Calculated properties

At the PBEsol level, the (101) face of CuNiMg4 (P4/mcc, tetragonal) (film 6.0 angstroms in thickness) shows an E_vac − EF of 3.8 eV.